Computed values

formula; space group; method; heat of formation [eV per atom]
K2AgAuSeS; No. 8; DFT (PBEsol); -0.65